Compound  Symmetry  Method  Result
Rb₂La₂NpS₆  C2/m, No. 12  r2SCAN+rVV10  Js 0.099 T
CsV₃F₉  P6/mmm, No. 191  r2SCAN+U  Js 0.42 T; spin polarisation P(EF) 100 %
La₂Co₁₅Cu₂  R3̄m, No. 166  r2SCAN  Js 1.16 T; spin polarisation P(EF) -56 %
BaSr₇Cu₂Co₆O₂₄  Amm2, No. 38  r2SCAN+U  Js 0.43 T; spin polarisation P(EF) -29 %
Cu₃FeS₄  P4̄3m, No. 215  r2SCAN  Js 0.23 T; spin polarisation P(EF) 98 %
Rb8In11  R-3c  r2SCAN  Js 0.012 T; spin polarisation P(EF) 31 %
NiPd₈Cu₂  C2/m, No. 12  r2SCAN  Js 0.22 T; spin polarisation P(EF) -43 %
La3IrAs  Cmcm  r2SCAN+rVV10  Js 0.026 T; spin polarisation P(EF) 9 %
CoZnSn  P2₁/m, No. 11  r2SCAN  Js 0.29 T; spin polarisation P(EF) -18 %
CaU₃Ti₈O₂₄  P1̄, No. 2  r2SCAN+U  Js 0.10 T
Mn₃Ni₂Si  Fd3̄m, No. 227  r2SCAN  Js 0.65 T; spin polarisation P(EF) 15 %
YPt₂O₆  P3̄1m, No. 162  r2SCAN  Js 0.10 T; spin polarisation P(EF) -89 %